DFT results

Task: estimate the r2SCAN+rVV10 result for C₁₄H₁₀Br₂CoN₂S₂ (P2/c).
Answer: per-atom electron population of the occupied C(2p) states 2.8, barycentre of the filled part of the C 2p band referenced to the valence band edge Ev -5.33 eV, per-atom electron population of the occupied S(3p) states 3.7, barycentre of the filled part of the S 3p band referenced to the valence band edge Ev -4.21 eV, per-atom electron population of the occupied Br(4p) states 5.6 and barycentre of the filled part of the Br 4p band referenced to the valence band edge Ev -1.73 eV

Q: What does r2SCAN+U+rVV10 give for Cu₃NiCl₈ (C2/m)?
A: The per-atom electron population of the occupied Cu(3d) states is 9.3, the barycentre of the filled part of the Cu 3d band referenced to the valence band edge Ev is -3.69 eV, the per-atom electron population of the occupied Ni(3d) states is 8.3, the barycentre of the filled part of the Ni 3d band referenced to the valence band edge Ev is -3.34 eV, the per-atom electron population of the occupied Cl(3p) states is 5.5 and the barycentre of the filled part of the Cl 3p band referenced to the valence band edge Ev is -2.53 eV.

Task: estimate the r2SCAN result for Mg₂Zr₂Ir₃ (R3̄m).
Answer: per-atom electron population of the occupied Zr(4d) states 3.1, DOS-weighted average of E − EF over occupied Zr 4d states -2.91 eV, per-atom electron population of the occupied Ir(5d) states 8.2 and DOS-weighted average of E − EF over occupied Ir 5d states -2.75 eV

Task: estimate the r2SCAN result for YbPdGa2 (Cmcm).
Answer: per-atom electron population of the occupied Yb(5d) states 1.9, DOS-weighted average of E − EF over occupied Yb 5d states -3.61 eV, per-atom electron population of the occupied Yb(4f) states 13.7, DOS-weighted average of E − EF over occupied Yb 4f states -0.31 eV, per-atom electron population of the occupied Pd(4d) states 9.2 and DOS-weighted average of E − EF over occupied Pd 4d states -3.54 eV

Q: What does r2SCAN+rVV10 give for YbY₂Se₄ (Pnma)?
A: The per-atom electron population of the occupied Yb(5d) states is 1.6, the per-atom electron population of the occupied Yb(4f) states is 13.6, the DOS-weighted average of E − EF over occupied Yb 4f states is -0.09 eV, the per-atom electron population of the occupied Y(4d) states is 1.8, the per-atom electron population of the occupied Se(4p) states is 4.7 and the DOS-weighted average of E − EF over occupied Se 4p states is -3.73 eV.

Task: estimate the r2SCAN+rVV10 result for C₁₄H₁₂B₂O₄ (P2₁/c).
Answer: per-atom electron population of the occupied O(2p) states 4.9 and barycentre of the filled part of the O 2p band referenced to the valence band edge Ev -5.05 eV

Task: estimate the r2SCAN result for Ag6AuIn2 (C2/m).
Answer: per-atom electron population of the occupied Ag(4d) states 9.8, DOS-weighted average of E − EF over occupied Ag 4d states -5.02 eV, per-atom electron population of the occupied Au(5d) states 9.7, DOS-weighted average of E − EF over occupied Au 5d states -4.79 eV, per-atom electron population of the occupied In(5s) states 1.4 and DOS-weighted average of E − EF over occupied In 5s states -5.95 eV

Task: estimate the r2SCAN result for Ba₂BiV₃O₁₁ (P2₁/c).
Answer: per-atom electron population of the occupied Ba(5p) states 5.9, barycentre of the filled part of the Ba 5p band referenced to the valence band edge Ev -10.27 eV, per-atom electron population of the occupied Bi(6s) states 1.7, barycentre of the filled part of the Bi 6s band referenced to the valence band edge Ev -7.55 eV, per-atom electron population of the occupied Bi(6p) states 1.2 and barycentre of the filled part of the Bi 6p band referenced to the valence band edge Ev -3.74 eV

Task: estimate the r2SCAN result for Y₆As₃P₂Se (C2/m).
Answer: per-atom electron population of the occupied Y(4d) states 2.0, per-atom electron population of the occupied As(4s) states 1.5, DOS-weighted average of E − EF over occupied As 4s states -10.98 eV, per-atom electron population of the occupied As(4p) states 4.0, DOS-weighted average of E − EF over occupied As 4p states -2.85 eV and per-atom electron population of the occupied P(3p) states 4.0

Q: What does r2SCAN+rVV10 give for Rb3PrAc2S6 (C2/m)?
A: The per-atom electron population of the occupied S(3p) states is 4.9 and the barycentre of the filled part of the S 3p band referenced to the valence band edge Ev is -0.90 eV.

Task: estimate the r2SCAN+rVV10 result for BiSn4Se5 (I4).
Answer: per-atom electron population of the occupied Sn(5p) states 1.8, per-atom electron population of the occupied Se(4p) states 4.5 and DOS-weighted average of E − EF over occupied Se 4p states -4.02 eV

Task: estimate the r2SCAN+rVV10 result for Y5Sb4P (I4/mmm).
Answer: per-atom electron population of the occupied Y(4d) states 2.0, per-atom electron population of the occupied Sb(5s) states 1.5, DOS-weighted average of E − EF over occupied Sb 5s states -9.08 eV, per-atom electron population of the occupied Sb(5p) states 3.9, DOS-weighted average of E − EF over occupied Sb 5p states -2.22 eV and per-atom electron population of the occupied P(3p) states 4.1